Computed values

crystal & system & method & remark & quadrupole coupling C_Q of ¹⁷O [MHz] \\
\hline
InGaZnO4 quenched into the amorphous state at 3 K ps⁻¹ & O atom (bonded to 1 In, 1 Ga and 1 Zn; 3.91 Å from the defect) (the higher in coupling of 2 such) at an O vacancy (charge +2; the missing O was bonded to 2 In and 1 Zn; nearest metals In at 2.2 Å, Zn at 2.5 Å, Ga at 2.9 Å, In at 3.4 Å and Zn at 3.5 Å) & HSE06 on r2SCAN geometries & such values missed their lab check; a learned potential made the glass & 5.13 \\
a-In–Ga–Zn–O with cation ratio In:Ga:Zn = 2:1:1 & O atom (bonded to 3 In at 2.05 to 2.20 Å), defect-free, quenched sample 1 & HSE06 on r2SCAN geometries & such values missed their lab check; a learned potential made the glass; the sign means little, as η is near 1 & -4.18 \\
amorphous In-Ga-Zn oxide (In:Ga:Zn = 10:1:1) & O atom (bonded to 3 In and 1 Zn at 2.01 to 2.26 Å), defect-free, quenched sample 4 & LAK on r2SCAN geometries & such values missed their lab check; a learned potential made the glass & -2.65 \\